DFT results

crystal & space group & case & functional & result \\
\hline
ordered InSe0.5S0.5 & Pmn21, orthorhombic & - & DFT-PBEsol & lattice constant a 4.039 Å; lattice constant b 10.88 Å; lattice constant c 4.434 Å; density 5.807 g/cm³; mean distance to the nearest neighbour 2.581 Å; shortest distance between two atoms 2.514 Å \\
lithium palladium hydride (Li2PdH2) & Fmmm, orthorhombic & - & DFT-r2SCAN & lattice constant a 4.357 Å; lattice constant b 4.362 Å; lattice constant c 10.24 Å; density 4.174 g/cm³; mean distance to the nearest neighbour 1.789 Å; mean distance from Li to its nearest neighbour 1.966 Å \\
ordered Zr0.5Ti0.5Si & Pmn21, orthorhombic & - & DFT-PBE & lattice constant a 3.727 Å; lattice constant b 6.772 Å; lattice constant c 5.184 Å \\
ordered Ta0.25Nb0.75P & C2, monoclinic & Pb on the P site (Pb_{P}) (site 3 of 3), 1 in 16 & DFT-r2SCAN & lattice constant a 4.766 Å; lattice constant b 11.46 Å; lattice constant c 4.767 Å; mean distance from the doped site to its 6 nearest neighbours 2.717 Å; change in volume per atom 2.490 % \\
ordered Al0.5Ga0.5P & P-4m2, tetragonal & - & DFT-PBEsol & lattice constant a 3.858 Å; lattice constant c 5.453 Å; density 3.246 g/cm³; mean distance to the nearest neighbour 2.361 Å; mean distance from Al to its 4 nearest neighbours 2.363 Å \\
tungsten hafnium oxide (WHfO4) & Pmmm, orthorhombic & - & DFT-r2SCAN & lattice constant a 3.050 Å; lattice constant b 6.834 Å; lattice constant c 6.851 Å \\
ordered Sn0.5Ge2.5N4 & R-3m, rhombohedral & - & DFT-PBE & lattice constant a 5.968 Å; lattice constant c 14.75 Å \\
MoSi2C3 & P3m1, trigonal & - & DFT-PBE & lattice constant a 3.109 Å; lattice constant c 16.10 Å \\